Ba3Fe2O9Sn (space group P4/mmm), Zn_Fe center, 1 in 4 | r2SCAN+rVV10 (remark: doubtful) | spin polarisation near the Fermi level -12.56 %
Mo4S5Se2Te (space group P3m1) | rVV10 | calculated gap between filled and empty levels 0.000 eV
Hf2S3Se3Zr (space group P31m) | mTASK | hole mass (harmonic mean over directions) 0.368 m_e
FeMn2CoNi8 (space group P-31m) | MACE-MPA-0 (machine-learned potential) | elastic constant C44 64.26 GPa | highest zone-centre vibration of the computed cell 254.2 cm⁻¹ | Poisson's ratio (Hill average) 0.289 | longitudinal speed of sound in a polycrystal 5.616 km/s | transverse speed of sound in a polycrystal 3.059 km/s | elastic Debye temperature 454.2 K